First-principles data

r2SCAN+rVV10 gives C6H14Cl2Na2O9S2 [C2/c] an E_hull of 166 meV/atom, a cohesive energy of 4.14 eV atom⁻¹ and a crystal density of 1.85 g/cm3.

DFT-r2SCAN gives Li8TaO6 [P-1] a m*_DOS (electrons) of 5.6 m₀, an effective density of states in the conduction band at 300 K of 3.3e+20 per cm³, an energy offset of the next same-spin conduction band of 0.17 eV, a hole eff. mass of 13 m₀, a hole DOS mass mdh of 10 m₀ and a NV (300 K) of 8e+20 per cm³.

DFT-r2SCAN gives Mg14AlSi [Amm2] an imaginary part of the dielectric constant due to interband transitions at 3 eV of 4.0 and an imaginary part of the dielectric constant due to interband transitions at 5 eV of 0.78.

DFT-r2SCAN gives TiFeIrSn [F-43m] a volume of 15.2 Å³ per atom.

DFT-r2SCAN gives Ba3TaNb4O15 [P4/mbm] a n(O 2p) per atom summed over filled states of 4.9 and an oxygen 2p band centre (filled states only, Fermi level at zero) of -5.13 eV.

DFT-r2SCAN predicts that Cu2FeAl [P4/mmm] has a bare conduction-electron plasma energy Ep of 4.05 eV, a minimum unscreened ħω_p over polarizations of 2.19 eV, a lowest bulk plasmon energy of 18.10 eV, a LSPR quality factor −ε′/ε″ (λ = 633 nm) of 0.46, a solar absorptance of an opaque sample of 37 % and a light transmittance τv of a 10 nm layer of 18 %.

r2SCAN+rVV10 predicts that Ba2La4Bi3N2 [I4/mmm] has a G of 26.8 GPa, an E-modulus of 68.5 GPa, a negative ratio of transverse to axial strain of 0.28, a crystal density of 7.04 g/cm3, a hydrostatic bulk modulus of 51.1 GPa and an elastic anisotropy (universal index) of 0.77.

DFT-r2SCAN predicts that Nb6RhPt [Pm-3] has a Drude plasma frequency of 2.67 eV, an rms band velocity at the Fermi level of 2.28 ×10⁵ m/s and a ρ0λ product of 17.9 ×10⁻¹⁶ Ω m².